First-principles data

1. wurtzite ZnO doped with 4.17% Cd on the cation sites, relaxed lattice parameters and positions (zero stress), one Zn46Cd2O48 SQS, no configurational averaging: HSE06 hybrid DFT (remark: not checked against measurements) squared thickness-mode coupling factor k_t² 7.4 %
2. wurtzite AlN doped with 33.3% Gd on the cation sites, (0001) film, ε_xx = ε_yy = +2%, single SQS cell (Al32Gd16N48): DFT (PBEsol) (remark: the same calculation in r2SCAN+rVV10 missed its lab check) squared thickness-mode coupling factor k_t² 16.1 %
3. wurtzite ZnO doped with 25% Ca on the cation sites, (0001) film, ε_xx = ε_yy = +1%, single SQS cell (Zn36Ca12O48): DFT (PBEsol) (remark: not checked against measurements) squared thickness-mode coupling factor k_t² 21.3 %
4. wurtzite Al0.75Sc0.25N with La on 16.7% of the cation sites, (0001) film at -3% biaxial strain, one quasi-random Al28Sc12La8N48 cell: DFT-LDA (remark: the same calculation in r2SCAN+rVV10 missed its lab check) squared thickness-mode coupling factor k_t² 4.4 %
5. wurtzite AlN with Mg on 4.17% of the cation sites and Hf on 4.17% of the cation sites, stress-free, one quasi-random Al44Mg2Hf2N48 cell: DFT (PBEsol) (remark: the same calculation in r2SCAN+rVV10 missed its lab check) squared thickness-mode coupling factor k_t² 9.8 %
6. wurtzite AlN with Yb on 4.17% of the cation sites, stress-free, one quasi-random Al46Yb2N48 cell: r2SCAN meta-GGA (remark: the same calculation in r2SCAN+rVV10 missed its lab check) squared thickness-mode coupling factor k_t² 7.3 %
7. wurtzite GaN with Be on 25% of the cation sites and Sn on 25% of the cation sites, stress-free, one quasi-random Ga24Be12Sn12N48 cell: r2SCAN meta-GGA (remark: not checked against measurements) squared thickness-mode coupling factor k_t² 2.8 %
8. wurtzite AlN co-doped with Mg (25% of cation sites) and Ta (12.5% of cation sites), (0001) film, ε_xx = ε_yy = +1%, single SQS cell (Al30Mg12Ta6N48): r2SCAN meta-GGA (remark: the same calculation in r2SCAN+rVV10 missed its lab check) squared thickness-mode coupling factor k_t² 19.7 %
9. wurtzite GaN doped with 25% Sc on the cation sites, (0001) film, ε_xx = ε_yy = +2%, single SQS cell (Ga36Sc12N48): DFT (PBEsol) (remark: not checked against measurements) squared thickness-mode coupling factor k_t² 13.5 %
10. wurtzite GaN with Ca on 16.7% of the cation sites and Ta on 8.33% of the cation sites, stress-free, one quasi-random Ga36Ca8Ta4N48 cell: DFT (PBEsol) (remark: not checked against measurements) squared thickness-mode coupling factor k_t² 3.8 %
11. wurtzite GaN with In on 50% of the cation sites, stress-free, one quasi-random Ga24In24N48 cell: r2SCAN+rVV10 (remark: not checked against measurements) squared thickness-mode coupling factor k_t² 3.4 %
12. wurtzite AlN with 25% Sc on the cation sublattice, the Sc atoms occupying only every other basal plane, fully relaxed Al36Sc12N48 supercell: DFT (PBEsol) (remark: the same calculation in r2SCAN+rVV10 missed its lab check) squared thickness-mode coupling factor k_t² 13.2 %
13. wurtzite AlN with Mg on 4.17% of the cation sites and V on 2.08% of the cation sites, stress-free, one quasi-random Al45Mg2VN48 cell: HSE06 hybrid DFT (remark: the same calculation in r2SCAN+rVV10 missed its lab check) squared thickness-mode coupling factor k_t² 7.3 %
14. wurtzite GaN with Mg on 2.08% of the cation sites and O on 2.08% of the anion sites, stress-free, one quasi-random Ga47MgN47O cell: DFT (PBEsol) (remark: not checked against measurements) squared thickness-mode coupling factor k_t² 1.6 %
15. Zn,O-codoped wurtzite GaN with 4.17% of the cation sites occupied by Zn and 4.17% of the anion sites by O, relaxed lattice parameters and positions (zero stress), one Ga46Zn2N46O2 SQS, no configurational averaging: r2SCAN meta-GGA (remark: not checked against measurements) squared thickness-mode coupling factor k_t² 1.5 %
16. wurtzite AlN with Sr on 8.33% of the cation sites and Hf on 8.33% of the cation sites, stress-free, one quasi-random Al40Sr4Hf4N48 cell: DFT-LDA (remark: the same calculation in r2SCAN+rVV10 missed its lab check) squared thickness-mode coupling factor k_t² 8.3 %